{"formula": "La2Y2S3", "sg": "C2/m", "xc": "r2SCAN+rVV10", "46 component of the elastic stiffness tensor in Voigt notation [GPa]": -15.0}
{"formula": "Sc6ZrIn", "sg": "P4/mmm", "xc": "r²SCAN", "cell volume per atom [A^3/atom]": 24}
{"formula": "KTaP2O6(P2O7)", "sg": "P2_12_12_1", "xc": "r²SCAN", "average partial charge on potassium by Bader partitioning [e]": 0.90, "average partial charge on tantalum by Bader partitioning [e]": 3.18, "average partial charge on phosphorus by Bader partitioning [e]": 3.88, "average partial charge on oxygen by Bader partitioning [e]": -1.51}
{"formula": "ordered Hg0.5Cd0.5Te", "sg": "Pmn2_1", "xc": "r2SCAN+rVV10", "avg. Bader vol. (Hg) [Å³]": 29.7, "avg. Bader vol. (Cd) [Å³]": 24.6, "avg. Bader vol. (Te) [Å³]": 42.1}
{"formula": "Mg4IrAg2", "sg": "R-3m", "case": "193Ir Mössbauer spectrum", "xc": "r²SCAN", "isomeric shift of iridium referred to Ir metal [mm/s]": -0.01}
{"formula": "CsRbSb2Se4", "sg": "C2", "xc": "r2SCAN+rVV10", "computed minimum vertical band gap in the presence of SOC [eV]": 1.64}
{"formula": "RaY2PdO5", "sg": "P4/mbm", "xc": "r²SCAN", "enthalpy of formation [eV atom⁻¹]": -2.9}
{"formula": "La2WO6", "sg": "P2_1/c", "xc": "r²SCAN", "shear modulus [GPa]": 34.9, "modulus of elasticity [GPa]": 89.3, "transverse contraction ratio": 0.28, "mass per unit volume [g/cc]": 6.74, "incompressibility K [GPa]": 55.6, "AU": 1.6}